First-principles data

When TiSiO₄ (titanium orthosilicate) (Cmmm, no. 65) is calculated with BLYP, the theoretical band gap is 1.06 eV.
When an atomically thin sheet of brucite MgH₂O₂ (P3̄m1, no. 164) (layer number N = 1) is calculated with PBE0@PBE, the theoretical band gap is 5.64 eV.
In the lab, bulk HgTe (F-43m) shows a band gap of 0.0 eV (300 K). We ran DFT-LDA on a (110)-oriented surface of HgTe (mercury telluride) (F4̄3m, no. 216) (slab thickness = 11.5 Å) and found that its theoretical band gap is 0.33 eV.
We ran HSE06@PBE on the (112̄0) Zn₂PI surface (R3m, no. 160) (slab thickness = 6.0 Å) and found that its theoretical band gap is 2.83 eV.
In experiments on InP3O9 (phase not stated), the band gap is 5.6 eV. We ran mBJ on InP₃O₉ (indium metaphosphate) (Cc, no. 9) and found that its theoretical band gap is 6.81 eV.
When Al₂GaInSc₄O₁₂ (R3, no. 146) is calculated with HSE06 hybrid DFT, the theoretical band gap is 5.40 eV.
When the (110) InCuAuLi surface (F4̄3m, no. 216) (slab thickness = 4.4 Å) is calculated with DFT (PBEsol), the theoretical band gap is 0.00 eV.
We ran RPBE on the (112̄0) PbAs₂O₆ surface (P3̄1m, no. 162) (slab thickness = 10.0 Å) and found that its theoretical band gap is 2.88 eV.
We ran PBE0 on ordered In₀.₇₅Ga₀.₂₅Te (Cmcm, no. 63) and found that its theoretical band gap is 1.14 eV.
In experiments on In0.5Al0.5N (alloy, wurtzite, P63mc), the optical gap is 2.56 eV (film, sputtered on sapphire, degenerate n-type 10^20-10^21 cm-3, Burstein-Moss shifted). We ran PBE0@PBE on the (110) ordered In₀.₅Al₀.₅N surface (I4̄2d, no. 122) (slab thickness = 8.4 Å) and found that its theoretical band gap is 2.58 eV.
We ran HSE03 on a sheet of SnSb2Te4 (R-3m) (2 layers) and found that its theoretical band gap is 0.55 eV.
We ran r2SCAN meta-GGA on CdPbTeSO₆ (Pm, no. 6) and found that its theoretical band gap is 2.70 eV.